According to DD-RSH-CAM, an arsenic interstitial defect (Asᵢ) in silicon carbodiimide nitride in Aea2 (remark: a lower state may be missing; this method missed its lab check) has a (-1/0) CTL above the VBM of 4.01 eV and a (-1/0) CTL below the CBM of 3.46 eV.